[PBEsol on HSE06 geometries] diamond cubic Si (Fd-3m), Au on Si's site next to Ge on Si's site, charge +1, spin 1, about Cs symmetry, nucleus: Si with 4 Si at 2.34 to 2.36 Å, 3.88 Å from the atom with the most spin, mean of 2 alike (remark: the ground state is unsure): atomic spin population (Voronoi partitioning) = 0.040 electrons
[r²SCAN on HSE06 geometries] monoclinic HfO₂ (P2₁/c, no. 14), Nb-Mg pair (NbHf–MgHf), charge -2, spin 1/2, about C1 symmetry, nucleus: Hf with 7 O at 2.05 to 2.25 Å, 3.39 Å from the atom with the most spin: atomic spin population (Voronoi partitioning) = 0.009 electrons
[r²SCAN on HSE06 geometries] 4H-SiC (P6₃mc, no. 186), Sc-Mg pair (ScSi–MgSi), 4H polytype, charge 0, spin 3/2, on the hexagonal site of Si and the quasi-cubic site of Si, about Cs symmetry, nucleus: Sc with 4 C at 2.10 to 2.15 Å, part of the defect, 2.1 Å from the atom with the most spin (remark: the ground state is unsure): atomic spin population (Voronoi partitioning) = 0.073 electrons